DFT results

| Crystal | Symmetry | Method | Remark | Energy of mixing from Sn2Ge3SiN8 and Hf2Ge3SiN8 in the Pm structure [meV/atom] |
|---|---|---|---|---|
| HfSnGe3SiN8 | Pm | HSE06 hybrid DFT | doubtful: it includes the strain energy of another functional's geometry | 3.114 |